1. (0001)-oriented hexagonal Ge3Te2O12 surface in P-6: r2SCAN meta-GGA surface energy 0.82 J/m2